DFT results

We ran GGA-PBE on a (110) film of Li2GaPTe (about 10 Å thick (on the ordered crystal's own axes), with Ag for the outermost Li) and found that its density of states within about 0.2 eV of the Fermi level is 0.300 states/eV per atom.
When Heusler SnRh2Mn (Fm-3m) is calculated with DFT-LDA, the density of states within about 0.2 eV of the Fermi level is 0.582 states/eV per atom, the mean Fermi velocity is 3.754 10⁵ m/s, the spin polarisation near the Fermi level is -9.89 % and the largest spin moment on one atom is 3.621 μB.
When MgSb2(010) surface (P21/m) (10.1 Å thick) is calculated with optB88-vdW, the density of states within about 0.2 eV of the Fermi level is 0.245 states/eV per atom.
When Al2Ru4NbTi (R-3m) is calculated with GGA-PBEsol, the density of states within about 0.2 eV of the Fermi level is 0.547 states/eV per atom, the shear modulus (Hill average) is 109.8 GPa, the Young's modulus (Hill average) is 285.6 GPa, the elastic constant C11 is 384.3 GPa, the elastic constant C12 is 165.4 GPa and the elastic constant C13 is 164.2 GPa.
When Cu (Fm-3m) is calculated with PBEsol+D3(BJ), the density of states within about 0.2 eV of the Fermi level is 0.296 states/eV per atom and the mean Fermi velocity is 10.97 10⁵ m/s.
When Al5Cu4Fe(010) surface (C2/m) (8.0 Å thick) is calculated with GGA-PBEsol, the density of states within about 0.2 eV of the Fermi level is 0.533 states/eV per atom, the spin polarisation near the Fermi level is -22.66 % and the largest spin moment on one atom is 2.119 μB.
When NiSi2 (Fm-3m) is calculated with GGA-PBEsol, the density of states within about 0.2 eV of the Fermi level is 0.298 states/eV per atom and the mean Fermi velocity is 6.649 10⁵ m/s.
When TaHfC2(110) surface (P4/mmm) (6.8 Å thick) is calculated with GGA-PBEsol, the density of states within about 0.2 eV of the Fermi level is 0.270 states/eV per atom.